Computed values

compound  symmetry  theory  result
Ag3Pb4F12  Im-3  r²SCAN  shortest Ag–F bond length 2.26 Å; shortest Pb–F bond length 2.44 Å
Ba₃LaCd₄  P4/mmm, tetragonal  r²SCAN  shortest La–Cd bond length 3.40 Å; shortest Ba–Cd bond length 3.62 Å
Ba₂Pt₆SiP  R3̄m, rhombohedral  r²SCAN  shortest Pt–P bond length 2.38 Å; shortest Pt–Si bond length 2.45 Å; shortest Ba–Pt bond length 3.31 Å
C₂₈H₃₂Br₂CuN₈O₂  P1̄, triclinic  r²SCAN+rVV10  shortest H–O bond length 0.98 Å; shortest H–C bond length 1.08 Å; shortest N–C bond length 1.32 Å; nearest-neighbour spacing d(C–C) 1.36 Å; shortest N–Cu bond length 1.99 Å; shortest H–Br bond length 2.28 Å
VFeNiAl  F4̄3m, cubic  r²SCAN  shortest Fe–Al bond length 2.49 Å; shortest V–Fe bond length 2.49 Å; shortest V–Ni bond length 2.49 Å
KSc3Te5  C2/m  r²SCAN+rVV10  shortest Sc–Te bond length 2.83 Å; shortest K–Te bond length 3.62 Å
NaPd5As2  Immm  r²SCAN  shortest Pd–As bond length 2.42 Å; shortest Na–As bond length 3.10 Å
Ta7V6  R-3m  r²SCAN  nearest-neighbour spacing d(V–V) 2.48 Å; nearest-neighbour spacing d(Ta–Ta) 2.55 Å; shortest Ta–V bond length 2.61 Å
Y₆PtSe₃S₂  C2/m, monoclinic  r²SCAN  shortest Y–Pt bond length 2.76 Å; shortest Y–S bond length 2.76 Å; shortest Y–Se bond length 2.88 Å
Ca₂HfRuO₆  P2₁/c, monoclinic  r²SCAN  shortest Ru–O bond length 1.99 Å; shortest Hf–O bond length 2.06 Å; shortest Ca–O bond length 2.34 Å
LaPtI  P3̄m1, trigonal  r²SCAN+rVV10  nearest-neighbour spacing d(Pt–Pt) 2.69 Å; shortest La–Pt bond length 2.96 Å; shortest La–I bond length 3.33 Å
Cs₂CrS₃  Cmce, orthorhombic  r²SCAN+rVV10  shortest Cr–S bond length 2.13 Å; shortest Cs–S bond length 3.40 Å
Zr₄SnC₂  Cmcm, orthorhombic  r²SCAN  shortest Zr–C bond length 2.30 Å; shortest Zr–Sn bond length 2.87 Å
ScNbB₄  Immm, orthorhombic  r²SCAN  nearest-neighbour spacing d(B–B) 1.77 Å; shortest Sc–B bond length 2.46 Å; shortest Nb–B bond length 2.47 Å
Cs2CaEuBi2  P-4m2  r²SCAN+rVV10  shortest Ca–Bi bond length 3.27 Å; shortest Eu–Bi bond length 3.27 Å; shortest Cs–Bi bond length 3.92 Å
MgTa₂Ru₅B₂  P4/mbm, tetragonal  r²SCAN  shortest Ru–B bond length 2.16 Å; shortest Ta–B bond length 2.58 Å; shortest Mg–Ru bond length 2.60 Å
AgTe₂Se₄  P1̄, triclinic  r²SCAN+rVV10  shortest Ag–Se bond length 2.64 Å; shortest Te–Se bond length 2.79 Å
Am₂ON  R3̄m, rhombohedral  r²SCAN  shortest Am–N bond length 2.50 Å; shortest Am–O bond length 2.53 Å
MgCrBO4  Pnma  r²SCAN+U  shortest B–O bond length 1.45 Å; shortest Cr–O bond length 1.95 Å; shortest Mg–O bond length 2.02 Å
HfCoNiSn  F4̄3m, cubic  r²SCAN  shortest Co–Sn bond length 2.70 Å; shortest Hf–Co bond length 2.70 Å; shortest Hf–Ni bond length 2.70 Å
La₃Ga₂Sn₂  Immm, orthorhombic  r²SCAN  nearest-neighbour spacing d(Ga–Ga) 2.43 Å; shortest Ga–Sn bond length 2.70 Å; shortest La–Sn bond length 3.31 Å; shortest La–Ga bond length 3.34 Å
LiScPu₂O₈  Cmmm, orthorhombic  r²SCAN+U  shortest Pu–O bond length 1.91 Å; shortest Sc–O bond length 2.04 Å; shortest Li–O bond length 2.10 Å
Na₃Cu₂SbO₆  C2/m, monoclinic  r²SCAN  shortest Sb–O bond length 1.98 Å; shortest Cu–O bond length 2.00 Å; shortest Na–O bond length 2.32 Å
Nb₅Rh₄Ir  P4/mmm, tetragonal  r²SCAN  shortest Nb–Rh bond length 2.78 Å; shortest Nb–Ir bond length 2.79 Å